Calculated properties

Zn3HgGe2Te8 in C2 by optB88-vdW (remark: doubtful: it includes the strain energy of another functional's geometry) → energy of mixing from Hg2GeTe4 and Zn2GeTe4 in the I-4 structure 1.564 meV/atom